DFT results

formula & system & functional & remark & nuclear quadrupole coupling constant C_Q of ⁷¹Ga [MHz] & electric-field-gradient (EFG) asymmetry η \\
\hline
low-density amorphous InGaZnO$_4$ (4.75 g/cm³) & Ga atom (bonded to 4 O; 3.61 Å from the defect) at interstitial H (charge -1; as H on metal; nearest metals In at 1.8 Å, Ga at 2.8 Å, In at 3.1 Å, In at 3.1 Å and Zn at 3.2 Å) & r²SCAN & such values missed their lab check; a learned potential made the glass; usually not the lowest form at this charge & 4.5 & 0.81 \\